Calculated properties

When Na3Cu3P2Se2S6 (space group #1) is calculated with HLE16, the hole mass (harmonic mean over directions) is 1.316 m_e.
When C8O4S2 (space group #58) is calculated with r²SCAN+D4, the hole mass (harmonic mean over directions) is 1.394 m_e.
We ran r2SCAN meta-GGA on ordered AlAs0.75Sb0.25 (space group #121) and found that its hole mass (harmonic mean over directions) is 0.248 m_e, its median energy of the optical transitions is 4.564 eV and its energy relative to the P-4m2 order is -1.206 meV/atom.
When disodium cyanamide (space group #12) is calculated with GLLB-SC (remark: doubtful), the hole mass (harmonic mean over directions) is 2.412 m_e.
When ordered AlSeBr0.25Cl0.25I0.5 (space group #1) is calculated with PBEsol+D3(BJ) (remark: doubtful), the hole mass (harmonic mean over directions) is 0.742 m_e.
We ran mBEEF on RbMg3CdP3 (space group #25) (in the unit cell of CsMg3CdP3) (remark: doubtful) and found that its hole mass (harmonic mean over directions) is 1.004 m_e.
When SrCaTiO4 (space group #63) is calculated with mBJ (remark: doubtful), the hole mass (harmonic mean over directions) is 1.741 m_e.
When Ba2PBr (space group R-3m) is calculated with EV93 (remark: doubtful), the hole mass (harmonic mean over directions) is 1.982 m_e.
We ran mBJ on KInC2O6 (space group R-3) (remark: doubtful) and found that its hole mass (harmonic mean over directions) is 4.629 m_e.
When magnesium acetylide (space group #136) ((110) in-plane biaxial strain of -0.75%) is calculated with mTASK (remark: doubtful), the hole mass (harmonic mean over directions) is 1.332 m_e.
We ran DFT (PBEsol) on manganese hexafluorotitanate (space group #148) (remark: doubtful) and found that its hole mass (harmonic mean over directions) is 1.576 m_e.
We ran DFT (PBEsol) on Zn3Ga2Se6 (space group R3) (+1% biaxial strain in the (10-10) plane) and found that its hole mass (harmonic mean over directions) is 0.458 m_e, its energy relative to the unstrained cell is 1.185 meV/atom and its mean in-plane stress, positive in tension is 0.922 GPa.
We ran r2SCAN meta-GGA on In2Al3As4Bi (space group I-4m2) and found that its hole mass (harmonic mean over directions) is 0.130 m_e.
We ran DFT (PBEsol) on orthorhombic barium titanate (+5.4% [001]/[010] shear strain) (remark: doubtful) and found that its hole mass (harmonic mean over directions) is 1.206 m_e.
When Cs2Cu2HfTe4 (space group #21) is calculated with DFT (PBEsol), the hole mass (harmonic mean over directions) is 0.886 m_e and the median energy of the optical transitions is 3.998 eV.
When BeGa2Te4 (space group I-4) (-1% biaxial strain in the (001) plane) is calculated with HLE17, the hole mass (harmonic mean over directions) is 0.315 m_e.